Calculated properties

With transition-state theory on optB88-vdW//r2SCAN+rVV10, we obtain for the reaction MoOF3* + H2 → MoHF3(OH)* on wurtzite CoO(0001) with 5.7 bridging OH per nm² (a model of cobalt's native oxide), carrying the product of MoOF4 → MoOF3* + F* (1.40 nm² cell, gas at 10 Pa) (remark: not checked against measurements; the precursor's own reaction is doubtful; this method nearly closes the oxide's gap; with estimated vibrations) a base-10 logarithm of the unimolecular rate constant from the adsorbed state in s⁻¹ at 250 °C of -3.6.

Calculations on the reaction [C6H6N]* + HfCp2Me2 → Me* + [C6H6N]Hf(C5H5)2Me* (HfCp2Me2 = bis(cyclopentadienyl)dimethylhafnium) at a full inhibitor layer of aniline (bound by aniline → C6H6N* + ½ H2; 1.9 per nm²) on Ru (0001), bare (1.57 nm² cell) with rev-vdW-DF2//r2SCAN+rVV10 (remark: not checked against measurements) yield a ΔE_rxn (separated reactants → adsorbed products) of -1.30 eV.

Calculations on the reaction MoCl5 → MoCl5* (between the inhibitors) at a full inhibitor layer of (dimethylamino)trimethylsilane (bound by SiMe3(NMe2) → SiC5H14N* + ½ H2; 1.9 per nm²) on Ir (111), bare (1.59 nm² cell) with optB88-vdW//r2SCAN+rVV10 (remark: not checked against measurements; the inhibitors move aside, over an unknown barrier) yield a ΔE_rxn (separated reactants → adsorbed products) of -2.57 eV.

With rev-vdW-DF2//r2SCAN+rVV10, we obtain for the reaction HfCp2Me2 → Hf(C5H5)2Me* + Me* (HfCp2Me2 = bis(cyclopentadienyl)dimethylhafnium) at a full inhibitor layer of 3-hexyne (bound by hexyne → C6H9* + ½ H2; 2.7 per nm²) on bare Cu(111) (1.48 nm² cell) (remark: not checked against measurements; from a constrained structure, not a true saddle; the inhibitors move aside, over an unknown barrier) an E_TS relative to the separated reactants of 1.15 eV, a barrier height measured from the adsorbed state of 1.65 eV and a TS energy on the inhibited surface relative to that on the uninhibited surface, each at its best site of 1.13 eV.

Calculations on the reaction O-H* + HfCl4 → O-HfCl3* + HCl at a full inhibitor layer of ethanol (bound by EtOH + OH* → C2H5O* + H2O; 3.4 per nm²) on amorphous MoO3 with 4.1 OH/nm² (model of the native oxide on Mo) (1.46 nm² cell, gas at 10 Pa) with transition-state theory on HSE06-D3(BJ)//r2SCAN+rVV10 (remark: not checked against measurements; a structure isn't fully relaxed; from a constrained structure, not a true saddle; one patch of a glass that a learned potential made; the separated products may be too high; with estimated vibrations) yield a log10(r_net / s⁻¹) per site at 150 °C, competing reactions neglected of -4.6, a log10(r_net / s⁻¹) per site at 250 °C, competing reactions neglected of -0.6 and a log10(r_net / s⁻¹) per site at 350 °C, competing reactions neglected of 1.6.

With transition-state theory on optB88-vdW//r2SCAN+rVV10, we obtain for HfCl4 adsorbed on a full inhibitor layer of phenylphosphonic acid (bound by PhPO3H2 + OH* → PC6H5O3* + H* + H2O; 3.3 per nm²) on a-HfO2 (6.7 OH/nm²) (1.19 nm² cell) (remark: not checked against measurements; it binds more strongly between the inhibitors; one patch of a glass that a learned potential made; rates may be too high at low temperature; with estimated vibrations) an Arrhenius E_des for intact molecular desorption at 250 °C of 1.17 eV, a log10(k_des/s⁻¹) for molecular desorption at 150 °C of 4.8, a log10(k_des/s⁻¹) for molecular desorption at 250 °C of 7.5 and a log10(k_des/s⁻¹) for molecular desorption at 350 °C of 9.3.

With transition-state theory on ωB97M-V//r2SCAN+rVV10, we obtain for the reaction [C4H9S]* + HfCl4 → Cl* + [C4H9S]HfCl3 at a full inhibitor layer of butanethiol (bound by BuSH + NH2* → C4H9S* + NH3; 3.4 per nm²) on dimerized Si(100)-(2×1) slab bearing one NH2 per dimer along one side of the row and one H per dimer along the other (1.18 nm² cell, gas at 10 Pa) (remark: not checked against measurements; the separated products may be too high; with estimated vibrations) an Arrhenius activation energy for desorption of the gaseous product at 250 °C of 1.09 eV and a log10 of the rate coefficient for desorption of the gaseous product in s⁻¹ at 250 °C of 8.9.

With r2SCAN+rVV10, we obtain for the reaction Ru(PhEt)(Et-chd) → Ru(PhEt)* + Et-chd (with further changes of bonds; Ru(PhEt)(Et-chd) = (1-ethyl-1,4-cyclohexadiene)(ethylbenzene)ruthenium) on 4H-SiC(0001) surface with one OH group bonded to each topmost Si (0.98 nm² cell) (remark: not checked against measurements; on the hexagonally stacked one of this polytype's two terraces) a ΔE, separated reactants → separated products, annealed surface of 1.50 eV.

With r2SCAN+rVV10, we obtain for the reaction LaCp3 → C15H14La* + H* (by C-H scission, with the H going to the surface's N; LaCp3 = tris(cyclopentadienyl)lanthanum) on bare TiN(100) (1.16 nm² cell) (remark: not checked against measurements) a ΔE_rxn (separated reactants → adsorbed products) of -0.58 eV.

With optB88-vdW//r2SCAN+rVV10, we obtain for the reaction C5H13O2Si* + H* → C3H8 + C2H6O2Si* at a full inhibitor layer of trimethoxy(propyl)silane (bound by Si(nPr)(OMe)3 + H* → SiC5H13O2* + CH4O; 2.0 per nm²) on amorphous WO3 with an OH density of 4.1 nm⁻², as a model of native W oxide (1.46 nm² cell) (remark: r2SCAN+rVV10 missed its lab check on layers' densities and losses; a higher saddle may lie on the way; a lower path may exist; one patch of a glass that a learned potential made) an energy barrier to reaction of 2.10 eV.

With optB88-vdW//r2SCAN+rVV10, we obtain for the reaction O-H* + MoCl5 → O-MoCl4* + HCl on hydroxylated rutile SnO2(110), with 4.7 terminal OH and 4.7 bridging OH per nm² (1.29 nm² cell) (remark: r2SCAN+rVV10 missed its lab check on barriers; other bonds change too; sensitive to the slab's thickness; the saddle may be that of another motion) an E_TS relative to the separated reactants of -1.15 eV.

Calculations on bis(ethylcyclopentadienyl)ruthenium adsorbed on a full inhibitor layer of aniline (bound by aniline → C6H6N* + ½ H2; 3.5 per nm²) on (110)-oriented W with a (2×1) superstructure of O in threefold hollows (one O per two surface W atoms) (1.70 nm² cell) with optB88-vdW//r2SCAN+rVV10 (remark: not checked against measurements) yield a molecular adsorption energy (negative if bound) of -0.66 eV.

With optB88-vdW//r2SCAN+rVV10, we obtain for the reaction MoCl5 → MoCl4* + Cl* at a full inhibitor layer of phenylphosphonic acid (bound by PhPO3H2 + OH* → PC6H6O3* + H2O; 3.6 per nm²) on a-Al2O3 (7.2 OH/nm²) (1.11 nm² cell) (remark: not checked against measurements; a higher saddle may lie on the way; an unconfirmed saddle; one patch of a glass that a learned potential made; the slab has a lower form) an E_TS relative to the separated reactants of 1.91 eV, a barrier height measured from the adsorbed state of 2.94 eV and a TS energy on the inhibited surface relative to that on the uninhibited surface, each at its best site of 3.49 eV.

Calculations on the reaction CCTBA → Co2(CO)5(C6H10)* + CO* (CCTBA = dicobalt hexacarbonyl tert-butylacetylene) on bare Co(0001) (1.47 nm² cell, gas at 10 Pa) with transition-state theory on optB88-vdW//r2SCAN+rVV10 (remark: r2SCAN+rVV10 missed its lab check on sticking probabilities; from a constrained structure, not a true saddle; with estimated vibrations) yield a base-10 logarithm of the unimolecular rate constant from the adsorbed state in s⁻¹ at 250 °C of 10.3.

Calculations on the reaction O-H* + MoF6 → O-MoF5* + HF on Si-OH/Ge-H-terminated Si0.5Ge0.5(100), every dimer having OH on its Si and H on its Ge, on alternate sides of the row (1.22 nm² cell, gas at 10 Pa) with transition-state theory on HSE06-D3(BJ)//r2SCAN+rVV10 (remark: r2SCAN+rVV10 missed its lab check on sticking probabilities; one random arrangement of the alloy) yield a decadic logarithm of the reaction probability per incident molecule at 250 °C of -0.9.

Calculations on the reaction O-H* + Mo(PhEt)2 → O-Mo(PhEt)(PhEt·H)* (Mo(PhEt)2 = bis(ethylbenzene)molybdenum) on amorphous Si2N2O with 1.7 NH2, 3.4 OH and 3.4 NH per nm² (1.18 nm² cell) with r2SCAN+rVV10 (remark: not checked against measurements; its edge-sharing tetrahedra may be unusually reactive; one patch of a glass that a learned potential made; the slab has a lower form) yield a ΔE_rxn (separated reactants → adsorbed products) of -0.21 eV.

With transition-state theory on rev-vdW-DF2//r2SCAN+rVV10 (no better than guessing on published processes), we obtain for the initial uptake of (2,4-dimethylpentadienyl)(ethylcyclopentadienyl)ruthenium with no inhibitor on clean Ru(0001) vs. amorphous TiO2 with 4.1 OH/nm² (precursor at 10 Pa) (remark: this method missed its lab check on sticking probabilities; first steps on ideal surfaces, not a film's selectivity; one patch of a glass that a learned potential made; this approach missed its lab check on selectivity; uptake on Ru(0001) may be too high; uptake on TiO2 is rough) a log10[uptake rate on Ru(0001) / uptake rate on TiO2] at 150 °C of 3.4, a log10[uptake rate on Ru(0001) / uptake rate on TiO2] at 250 °C of 3.1 and a log10[uptake rate on Ru(0001) / uptake rate on TiO2] at 350 °C of 3.5.

Calculations on the reaction C6H6O3P* + H* → PhPO3H2 at a full inhibitor layer of phenylphosphonic acid (bound by PhPO3H2 + OH* → PC6H6O3* + H2O; 3.4 per nm²) on amorphous SiO2 with 4.1 OH per nm² (1.45 nm² cell) with transition-state theory on rev-vdW-DF2//r2SCAN+rVV10 (remark: r2SCAN+rVV10 missed its lab check on layers' densities and losses; one patch of a glass that a learned potential made; the saddle may be that of another motion; the slab has a lower form) yield an activation energy of the forward reaction from the local Arrhenius slope at 250 °C of 2.27 eV, a log10 of the first-order rate constant of the forward reaction in s⁻¹ at 250 °C of -7.0 and a log10 of the reverse rate constant in s⁻¹ at 250 °C of 11.1.

Calculations on the reaction Ru(tmm)(CO)3 → RuC6H6O2* + CO* (Ru(tmm)(CO)3 = tricarbonyl(trimethylenemethane)ruthenium) at a full inhibitor layer of (dimethylamino)trimethylsilane (bound by SiMe3(NMe2) → SiC3H9* + C2H6N*; 1.1 per nm²), less one molecule per cell, on (110)-oriented Mo with a (2×1) superstructure of O in threefold hollows (one O per two surface Mo atoms) (1.82 nm² cell) with r2SCAN+rVV10 (remark: not checked against measurements) yield a ΔE_rxn (separated reactants → adsorbed products) of -0.86 eV.

With transition-state theory on r2SCAN+rVV10, we obtain for HfCl4 adsorbed on bare β-Mo2N(001) (1.44 nm² cell) (remark: not checked against measurements; r2SCAN+rVV10's magnetism here may be an artefact; the slab has a lower form) an Arrhenius E_des for intact molecular desorption at 250 °C of 3.97 eV, a log10 of the attempt frequency for molecular desorption in s⁻¹ at 250 °C of 18.5, a log10(k_des/s⁻¹) for molecular desorption at 150 °C of -28.8, a log10(k_des/s⁻¹) for molecular desorption at 250 °C of -19.8, a log10(k_des/s⁻¹) for molecular desorption at 350 °C of -13.6 and a log10(k_des/s⁻¹) for molecular desorption at 450 °C of -9.2.

With rev-vdW-DF2//r2SCAN+rVV10, we obtain for bis(ethylcyclopentadienyl)ruthenium adsorbed on bare TiC(100) surface (1.21 nm² cell) (remark: not checked against measurements) a molecular adsorption energy (negative if bound) of -0.85 eV.

Calculations on the reaction O-H* + RuCp2 → O-Ru(C5H5)* + CpH (RuCp2 = bis(cyclopentadienyl)ruthenium) on disordered RuO2 on Ru(0001) with an OH density of 3.8 nm⁻² (ruthenium native-oxide model) (1.57 nm² cell) with RPBE//r2SCAN+rVV10 (remark: not checked against measurements; its electronic state is in doubt; one patch of a glass that a learned potential made) yield a ΔE_rxn (separated reactants → adsorbed products) of 1.44 eV, a ΔE_rxn (separated reactants → separated products) of 1.49 eV, a ΔE, separated reactants → separated products, annealed surface of 0.96 eV and a reaction energy for desorption of the gaseous product of 0.05 eV.

With r2SCAN+rVV10, we obtain for the reaction C2H5O* → C2H5* + O* at a full inhibitor layer of ethanol (bound by EtOH → C2H5O* + H*; 5.1 per nm²) on pristine C54-TiSi2(001) (1.57 nm² cell) (remark: other bonds change too; the slab has a lower form) a QTAIM charge of the reacting Ti atom at the transition state of 1.46 e, a QTAIM charge of the reacting C atom at the transition state of 0.02 e and a QTAIM charge of the reacting O atom at the transition state of -1.37 e.

Calculations on the reaction Ru(dmbd)(CO)3 → C9H9O3Ru* + H* (by C-H scission; Ru(dmbd)(CO)3 = tricarbonyl(2,3-dimethylbutadiene)ruthenium) on bare W-terminated WC(0001) (0.88 nm² cell, gas at 10 Pa) with transition-state theory on r2SCAN+rVV10 (remark: this method missed its lab check on sticking probabilities; a lower path may exist; crowded by its periodic images; with estimated vibrations) yield an Arrhenius activation energy for reaction from the adsorbed state (250 °C) of 0.70 eV, a log10 of the first-order pre-exponential factor for reaction of the adsorbed species in s⁻¹ at 250 °C of 13.3, a base-10 logarithm of the unimolecular rate constant from the adsorbed state in s⁻¹ at 250 °C of 6.5, a log10 of the reverse rate constant in s⁻¹ at 250 °C of -2.9 and a decadic logarithm of the reaction probability per incident molecule at 250 °C of 0.0.